Computed values

Cd₂Hg₂Se₅Zn (#119); vdW-DF-cx; enthalpy of formation: -0.4 eV atom⁻¹
Y2RhAl4Ge2 (I4/mmm); mTASK; density of electronic states g(E) within roughly 0.2 eV on either side of the Fermi level: 0.206 states/eV per atom
HgS₃SeZn₃ (#8); revM06; calculated band gap: 2.7 eV
Fe₄Pd₃Pt₂ (100) surface (#12), 8.0 Å film; HLE17; calculated band gap: 0.0 eV
Ba8Bi5Te (I-4), neutral Te-on-Bi antisite (site 2 of 2), 28-atom cell, from the pure elements; SG4 (remark: doubtful: it includes the strain energy of another functional's geometry); defect formation energy: -1.9 eV
Cu₂GaNi₃ (010) surface (#65), 10.9 Å film; r2SCAN+rVV10; electron work function: 4.8 eV
AgAuIn (#107); OFR2; calculated band gap: 0.0 eV
MoS₃SeW (#8), two-dimensional structure, 3 layers; rVV10; cleavage energy Ecl: 0.5 J m⁻²
Br₂FY (#71), two-dimensional structure, 1 layer; vdW-DF2; E_vac − E_VBM: 7.7 eV
AlC₆RuTa₈ (#187); PET-MAD-S 1.6 (machine-learned potential); compression modulus: 211 GPa
Co₃Ir₅Ru₄ (#156); SCAN+rVV10; density of electronic states g(E) within roughly 0.4 eV on either side of the Fermi level: 0.936 states/eV per atom; spin polarization around the Fermi energy: -0.40 %; maximum site-projected spin moment: 1.883 μB
Sc2GeSe (P4/mmm); r2SCAN; compression modulus: 85 GPa
As₃CsMg₂Zn₂ (#115), Csᵢ⁰ center, 32-atom cell, from the pure elements; LDA; defect formation energy: 5.2 eV
Ag₂CdSc₄Zn (#12); PET-OMat-S (machine-learned potential); isotropic shear modulus μ (Hill approximation): 31.79 GPa; polycrystalline Young's modulus (Hill): 83.30 GPa; max. Γ phonon freq. (computed cell): 223.7 1/cm; mixing energy relative to Sc₂AgZn and Sc₂AgCd in the Pmma structure: 8.729 meV atom⁻¹; polycrystalline Poisson's ratio ν (Hill average): 0.310; polycrystalline longitudinal sound velocity: 4.456 km/s
Cd₃HgSe₄ (#31); r2SCAN; enthalpy of formation: -0.6 eV atom⁻¹
Mg₂Pd₃Pt (010) surface (#65), 12.1 Å film; optPBE-vdW; electron work function: 4.6 eV
LaY6LuSi8 (Cm); mBEEF; mean atomic volume: 22 Å³/atom
Zr5Sn3P (P63/mcm), Pb substituting for Sn, 1 in 12; HSE06; density of electronic states g(E) within roughly 0.4 eV on either side of the Fermi level: 0.407 states/eV per atom
BiRhS₂ (#166); PBEsol; density of electronic states g(E) within roughly 0.4 eV on either side of the Fermi level: 0.255 states/eV per atom; isotropic shear modulus μ (Hill approximation): 21.73 GPa; polycrystalline Young's modulus (Hill): 60.55 GPa; elastic tensor component C11: 143.3 GPa; elastic tensor component C12: 66.83 GPa; elastic tensor component C13: 58.17 GPa
Zr2Co2Al (P4/mbm), (100) surface, 13.7 Å film; SOGGA (remark: doubtful: it includes the strain energy of another functional's geometry); surface formation energy: 2.3 J m⁻²
AlGaNP (110) surface (#26), 9.1 Å film; MACE-MPA-0 (machine-learned potential); surface formation energy: 0.7 J m⁻²
CdO₅SiSn (#15), Al_{Si} center, 1 in 4; HLE17; total spin moment per cell: 0.999 μB; maximum site-projected spin moment: 0.254 μB
Ba2HfOS3 (Immm), (010) surface, 5.0 Å film; HSEsol; calculated smallest valence-to-conduction band gap at the same k-point: 3.670 eV
C₄MoTi₂Zr (112̄0) surface (#160), 4.7 Å film; HSE06; density of electronic states g(E) within roughly 0.2 eV on either side of the Fermi level: 0.340 states/eV per atom